{"formula": "FeCo2Ni2(110)", "sg": "I4mm", "case": "7.0 Å thick", "xc": "r2SCAN", "density of states within about 0.2 eV of the Fermi level [states/eV per atom]": 0.883, "spin polarisation near the Fermi level [%]": -65.76, "largest spin moment on one atom [μB]": 3.246}
{"formula": "CsAuTe2Se(100)", "sg": "C2/c", "case": "9.7 Å thick", "xc": "HSE06", "electron affinity [eV]": 3.8}
{"formula": "BaInP(100)", "sg": "Pnma", "case": "3.8 Å thick", "xc": "optB88-vdW", "ionization potential [eV]": 2.9}
{"formula": "BaIrPtO6", "sg": "P312", "case": "neutral native Ba interstitial, vs. pure elements, 27 atoms/cell", "xc": "r2SCAN", "defect formation energy [eV]": -3.7}
{"formula": "RuCo3(11-20)", "sg": "P-6m2", "case": "5.1 Å thick", "xc": "PBEsol", "mean distance to the nearest neighbour [Å]": 2.374, "distance between the film's outermost nuclei [Å]": 3.749, "shortest distance between two atoms [Å]": 2.324}
{"formula": "Cs2K2Na4Te3Se", "sg": "Pm", "xc": "r2SCAN", "energy of formation [eV per atom]": -1.2}
{"formula": "Ta2PdS6", "sg": "C2/m", "case": "Zr substituting for Ta, 1 in 6", "xc": "vdW-DF-cx", "remark": "doubtful: it includes the strain energy of another functional's geometry", "substitution energy [eV]": -0.9}
{"formula": "Sc2Mn3Zn2Cd2", "sg": "Fmm2", "xc": "HISS", "density of states within about 0.4 eV of the Fermi level [states/eV per atom]": 0.397}
{"formula": "BaPtAl2(11-20)", "sg": "R3m", "case": "6.5 Å thick", "xc": "HSE06", "remark": "doubtful: it includes the strain energy of another functional's geometry", "surface energy [J/m²]": 0.9}
{"formula": "double perovskite Sr2YSbO6", "case": "substitutional Cl impurity at the O site (site 3 of 3), 1 of 24 replaced", "xc": "r2SCAN+D3(BJ)", "net spin moment of the cell [μB]": 1, "largest spin moment on one atom [μB]": 0.168}
{"formula": "Te2As2S", "case": "substitutional Sb impurity at the Te site (site 1 of 2) in a sheet, 1 of 12 replaced", "xc": "HSE06", "remark": "doubtful: it includes the strain energy of another functional's geometry", "substitution energy [eV]": 0.7}
{"formula": "Mg6Ir2Ag(11-20)", "sg": "P-3m1", "case": "9.1 Å thick", "xc": "LDA", "work function [eV]": 3.6}
{"formula": "CdMn2Br6", "sg": "P-31m", "xc": "PBEsol+DMFT", "largest lasting moment of a d shell in the paramagnet [μB]": 4.870, "largest instantaneous moment of a d shell [μB]": 4.883}
{"formula": "InAl5P2As4", "sg": "P1", "case": "neutral As vacancy (site 3 of 4), vs. pure elements, 24 atoms/cell", "xc": "MS0", "remark": "doubtful: it includes the strain energy of another functional's geometry", "defect formation energy [eV]": 4.0}
{"formula": "Zr8RhPd3", "sg": "P4/mmm", "xc": "BEEF-vdW", "density of states within about 0.4 eV of the Fermi level [states/eV per atom]": 0.783}
{"formula": "Ba3Pt7Cu2", "sg": "R-3m", "case": "neutral Ba vacancy (20-fold site), 36 atoms per supercell", "xc": "PBEsol", "density of states within about 0.4 eV of the Fermi level [states/eV per atom]": 0.471}
{"formula": "SrZnSb2(100)", "sg": "I4/mmm", "case": "4.4 Å thick", "xc": "HSE06", "calculated smallest direct gap [eV]": 0.842}
{"formula": "InGa4AlSb6", "sg": "P2", "case": "neutral Ga vacancy (site 1 of 2), vs. pure elements, 24 atoms/cell", "xc": "PET-OMAD-S (machine-learned potential)", "defect formation energy [eV]": 2.1}
{"formula": "TiMo5Al2", "sg": "R-3m", "xc": "r2SCAN", "density of states within about 0.4 eV of the Fermi level [states/eV per atom]": 1.075}
{"formula": "Sr3Zn2Sn4(110)", "sg": "C2/m", "case": "8.7 Å thick", "xc": "HSE06", "calculated band gap [eV]": 0.0}
{"formula": "CaMgLa2", "sg": "P4/mmm", "case": "(110) surface, 14.1 Å film", "xc": "HSE06", "density of states within about 0.2 eV of the Fermi level [states/eV per atom]": 0.670}
{"formula": "HgAl2SeTe3", "sg": "P1", "case": "neutral Al vacancy (site 1 of 2), 35-atom cell", "xc": "PBEsol+SOC", "net spin moment of the cell [μB]": 0.978, "largest spin moment on one atom [μB]": 0.262, "largest orbital moment on one atom, in size [μB]": 0.019}
{"formula": "NbAs2", "sg": "C2/m", "case": "Li substituting for As (8-fold site), 1 in 24", "xc": "r2SCAN", "calculated gap between filled and empty levels [eV]": 0.000}
{"formula": "Pd2Sn3", "sg": "P63/mmc", "xc": "r2SCAN+SOC", "volume [Å³ per atom]": 21}
{"formula": "Ba2Cu4SnGe3", "sg": "P-4m2", "case": "neutral Ge vacancy (4-fold site), 30-atom cell, from the pure elements", "xc": "HSE06", "remark": "doubtful: it includes the strain energy of another functional's geometry", "defect formation energy [eV]": 0.7}
{"formula": "Np2SO", "sg": "P4/mmm", "xc": "MS-PBEl", "net moment [μB per atom]": 1.8}
{"formula": "Pt2AgSn4", "sg": "R-3m", "case": "substitutional Ga impurity at the Sn site (4-fold site), 1 of 16 replaced", "xc": "r2SCAN-L", "density of states within about 0.4 eV of the Fermi level [states/eV per atom]": 0.361}
{"formula": "Sc2Ni2Zn(010)", "sg": "Immm", "case": "7.7 Å thick", "xc": "r2SCAN", "work function [eV]": 3.9}
{"formula": "hexagonal WSi2", "case": "substitutional Ce impurity at the W site, 1 of 9 replaced", "xc": "r2SCAN", "substitution energy [eV]": 2.8}
{"formula": "ScRh6As4", "sg": "P-6m2", "xc": "OFR2", "density of states within about 0.4 eV of the Fermi level [states/eV per atom]": 0.539}
{"formula": "HfCoNi4", "sg": "F-43m", "case": "substitutional Cu impurity at the Ni site, 1 of 16 replaced", "xc": "HISS", "density of states within about 0.4 eV of the Fermi level [states/eV per atom]": 0.349, "spin polarisation near the Fermi level [%]": -13.87, "net spin moment of the cell [μB]": 11.66, "largest spin moment on one atom [μB]": 1.898}
{"formula": "Sc4In2Al2ON7", "sg": "Cm", "case": "intermediate defect pair", "xc": "PBEsol", "calculated widest gap near the Fermi level [eV]": 1.023, "calculated gap between filled and empty levels [eV]": 0.000}